ordered Mg0.5Cd0.5S (space group P-4m2), (001)-plane biaxial strain: -2.4%
functional: PBEsol on HSE06 bands + spin-orbit coupling
electron mobility at 300 K (mean over directions): 249.3 cm²/(V s)
electron mobility at 300 K (in the strained plane, on average): 247.8 cm²/(V s)
electron mobility at 300 K (normal to the strained plane): 252.3 cm²/(V s)
hole mobility at 300 K (mean over directions): 22.23 cm²/(V s)
hole mobility at 300 K (in the strained plane, on average): 23.36 cm²/(V s)
hole mobility at 300 K (normal to the strained plane): 19.99 cm²/(V s)

Li2MgGeS4 (space group I-4)
functional: GAM
mean electronic relative permittivity: 4.048
long-wavelength refractive index (mean over directions): 2.012
birefringence (extraordinary less ordinary index): 0.046

Pd3SeS5 (space group R3)
functional: rVV10
elastic constant C33: 52.03 GPa
elastic constant C44: 23.37 GPa
Poisson's ratio (Hill average): 0.286

cubic BAs (space group F-43m), under uniaxial strain of +2% in the [001] direction, other dimensions fixed
functional: PET-OMAD-S+D3(BJ) (machine-learned potential)
energy relative to the unstrained cell: 4.221 meV/atom
uniaxial stress, positive in tension: 4.998 GPa

Rb3NbSeTe3 (space group R3m), (0001)-plane biaxial strain: -1.2%
functional: PET-MAD-S 1.6 (machine-learned potential)
volume: 41.1 Å³/atom

MgGa2SnN4 (space group I-42m)
functional: r2SCAN+D3(BJ)-ATM
static permittivity: 10.0

ordered In2S0.5Se2.5 (space group C2/m)
functional: r2SCAN+D3(BJ)
density of states within about 0.2 eV of the Fermi level: 0.067 states/eV per atom

LuCoC (space group P42/mmc)
functional: MACE-MPA-0 (machine-learned potential)
volume: 14.2 Å³/atom

YSc2GaN4 (space group Pmm2), in the YIn2GaN4 lattice
functional: DFT (PBEsol)
remark: without LO-TO splitting
top optical phonon: 590 cm-1

RbIrSe2 (space group R-3m)
functional: hybrid DFT (HSE06)
calculated band gap: 1.94 eV

Sr2Sc3InO8 (space group Cm), (100)-plane biaxial strain: +1.5%
functional: DFT (PBEsol)
lowest optical phonon at the zone centre (negative if imaginary): 78.52 cm⁻¹

RbSrIrH6 (space group F-43m)
functional: DFT (PBEsol)
Poisson's ratio (Hill average): 0.308
longitudinal speed of sound in a polycrystal: 3.311 km/s
transverse speed of sound in a polycrystal: 1.743 km/s
elastic Debye temperature: 244.1 K

Ba2AuO2Br (space group R-3m)
functional: LDA (VWN)
calculated band gap: 2.21 eV

Li2BaGeSe2S2 (space group Fmm2)
functional: PET-OMAD-S (machine-learned potential)
remark: without LO-TO splitting
top optical phonon: 374 cm-1

Ba2ScAsO6 (space group Fm-3m)
functional: DFT (PBEsol)
bulk modulus: 160 GPa

YHf2Rh3 (space group P4/mmm)
functional: DFT (PBEsol)
resistivity times mean free path, ρλ (in the basal plane): 9.337 10⁻¹⁶ Ω m²
resistivity times mean free path, ρλ (along c): 11.05 10⁻¹⁶ Ω m²
Poisson's ratio (Hill average): 0.375
longitudinal speed of sound in a polycrystal: 4.178 km/s
transverse speed of sound in a polycrystal: 1.869 km/s
elastic Debye temperature: 240.3 K

AgPN2 (space group I-42d)
functional: PET-OMat-S (machine-learned potential)
bulk modulus: 174 GPa

Tl2SiCl6 (space group Fm-3m)
functional: DFT (PBEsol)
elastic constant C44: 12.62 GPa
Poisson's ratio (Hill average): 0.282
longitudinal speed of sound in a polycrystal: 2.572 km/s
transverse speed of sound in a polycrystal: 1.416 km/s
elastic Debye temperature: 162.0 K

TiMoSi4 (space group F222)
functional: DFT (r2SCAN)
energy of formation: -0.48 eV/atom

Ti6TaSiC4 (space group P-6m2)
functional: r2SCAN+rVV10+SOC
energy of formation: -0.85 eV/atom

HfRu2In (space group Immm)
functional: DFT (PBEsol)
density of states within about 0.4 eV of the Fermi level: 0.956 states/eV per atom

Al2SiSe (space group I-42d)
functional: DD-r2SCANH
calculated smallest direct gap: 2.157 eV

V6CuAg3 (space group Amm2)
functional: DFT-LDA
remark: doubtful: it includes the strain energy of another functional's geometry
energy of formation: 0.15 eV/atom

MoVTe4 (space group P-6m2)
functional: DFT (PBEsol)
net moment: 0.15 μB/atom

ScAl2N3 (space group P-6m2), under uniaxial strain of -0.75% in the [1-100] direction
functional: DSH
calculated band gap: 4.06 eV

Nb2TiSiC4 (space group P3m1)
functional: PBEsol+DMFT
largest lasting moment of a d shell in the paramagnet: 0.090 μB
largest instantaneous moment of a d shell: 1.634 μB
mass enhancement of the quasiparticles: 1.077

Sc3In2N5 (space group R-3m)
functional: r2SCAN0
calculated band gap: 3.28 eV

VIr2Ni2 (space group C2/m)
functional: PET-OMat-S (machine-learned potential)
shear modulus (Hill average): 116.1 GPa
Young's modulus (Hill average): 302.4 GPa
Poisson's ratio (Hill average): 0.302
longitudinal speed of sound in a polycrystal: 5.338 km/s
transverse speed of sound in a polycrystal: 2.842 km/s
elastic Debye temperature: 404.5 K

MgMn3STe3 (space group C2)
functional: DFT (PBEsol)
net moment: 0.00 μB/atom

delta-TiN, (111)-plane biaxial strain: -2%
functional: GFN1-xTB (tight binding)
energy relative to the unstrained cell: 8.667 meV/atom
mean in-plane stress, positive in tension: -8.262 GPa

GaAlN2 (space group I-42d)
functional: hybrid DFT (HSE06)
calculated smallest direct gap: 4.239 eV

La2AuZn3 (space group Pmm2)
functional: r2SCAN+SOC
calculated band gap: 0.00 eV